DFT results

| formula | system | method | remark | result |
|---|---|---|---|---|
| bare RuAl(110) | surface Al atom (bonded to 6 Ru and 3 Al, and to O of the adsorbate; level with the adsorbate-free surface's top heavy atom; one of 2 alike) beside intact adsorbed acetone, coverage 1.00 per nm² | PBEsol ΔSCF on r2SCAN+rVV10 geometries | its lab check passed, but had no case like this | Al 2p3/2 binding energy shift relative to the substrate peak 0.63 eV |
| bare AlN(10-10) | surface Al atom (bonded to 4 N, and to In of the adsorbate; 1.0 Å below the adsorbate-free surface's top heavy atom) beside intact adsorbed InMe3, coverage 1.08 per nm² | HSE06 ΔSCF on r2SCAN+rVV10 geometries | its lab check passed, but had no case like this; partly dissociated, with a bond stretched by over 18%; at best metastable, as a reacted form is lower | Al 2p3/2 binding energy shift relative to the substrate peak 0.09 eV |
| bare, unpassivated (0001) surface of the α polymorph of Al2O3 | surface Al atom (bonded to 3 O, and to N of the adsorbate; 0.3 Å above the adsorbate-free surface's top heavy atom) beside reacted SiH3(NEt2) (split into C4H12NSi (on Al and O) and H (on Al)), coverage 0.73 per nm² | r2SCAN ΔSCF on r2SCAN+rVV10 geometries | its lab check passed, but had no case like this; other products may be lower | Al 2p3/2 binding energy shift relative to the substrate peak -0.55 eV; initial-state contribution to the substrate-referenced aluminum 2p3/2 binding-energy shift -0.76 eV; relaxation contribution to the Al 2p3/2 chemical shift with respect to the substrate peak 0.21 eV |
| bare NiAl(110) surface | surface Al atom (bonded to 6 Ni and 3 Al, and to N of the adsorbate; 0.2 Å above the adsorbate-free surface's top heavy atom) beside intact adsorbed SiH3(NMe2), coverage 1.08 per nm² | PBEsol ΔSCF on r2SCAN+rVV10 geometries | its lab check passed, but had no case like this | Al 2p3/2 binding energy shift relative to the substrate peak 0.41 eV |